Computed values

With r²SCAN+U, we obtain for NiPtCrO₆ (P-31c) a rigidity modulus of 73.7 GPa, an elastic modulus of 193 GPa, a Poisson's coefficient ν of 0.31, a density ρ of 7.34 g/cm3, a bulk modulus of elasticity of 163 GPa and a universal anisotropy index A^U of 0.58.
With r2SCAN, we obtain for V₅Fe₄P₄ (I4/m) an average volume per atom of 12.2 Å^3/atom.